At the r2SCAN level, Li8TaNb7O24 in R3, no. 146 shows a static ε_r of 35.0.
According to r²SCAN+rVV10 and r²SCAN, α-V2O5 in Pmmn has a wavenumber ν̃ of the most intense IR line of 499 cm^-1, an intensity of the strongest infrared line of 4129 km/mol, an infrared intensity sum of 12109 km/mol and a maximum polar-mode LO frequency ω_LO of 1104 cm^-1.
According to r2SCAN, Ba3CuPtO6 in C2/c, no. 15 (at 600 K) has a frequency ω at which the normalized cumulative κ_L of 100 nm grains reaches 50% of 58 cm^-1 and a frequency ω at which the normalized cumulative κ_L of 100 nm grains reaches 90% of 179 cm^-1.
At the r2SCAN level, MgCr5Se8 in F-43m, no. 216 shows a phonon free energy at 50 K of 32 meV per atom, a phonon free energy at 100 K of 28 meV per atom, a phonon free energy at 200 K of 10 meV per atom, a phonon free energy at 298 K of -20 meV per atom, a phonon free energy at 600 K of -152 meV per atom and a phonon free energy at 1000 K of -387 meV per atom.
According to r²SCAN + SOC, conduction electrons in LaSb3O9 in Cmcm, no. 63 has a 300 K Seebeck coefficient when doped to 1e+18 carriers per cubic centimeter of -366 μV K⁻¹, a 300 K Seebeck coefficient when doped to 1e+19 carriers per cubic centimeter of -179 μV K⁻¹ and a 300 K Seebeck coefficient when doped to 1e+20 carriers per cubic centimeter of -55 μV K⁻¹.
At the r²SCAN+rVV10 and r²SCAN level, BiAlS3 in P2_1/c, no. 14 shows a wavenumber ν̃ of the most intense IR line of 411 cm^-1, an intensity of the strongest infrared line of 614 km/mol, an infrared intensity sum of 2996 km/mol and a maximum polar-mode LO frequency ω_LO of 461 cm^-1.
At the r²SCAN+rVV10 level, AsP3 in Pm shows an ω_max of 407 cm^-1, a ⟨ω_ph⟩ of 232 cm^-1, a Debye temperature from the mean lattice vibrational frequency of 445 K, a width of the largest phonon bandgap of 0 cm^-1, an E_ZPE of 43.1 meV per atom and a specific heat at constant volume at 298 K of 0.528 J g⁻¹ K⁻¹.
At the HSE06 + SOC level, Ga2SbP in P-4m2, no. 115 shows a thermopower S (undoped, T = 600 K) of -219 μV K⁻¹ and a thermopower S (undoped, T = 900 K) of -153 μV K⁻¹.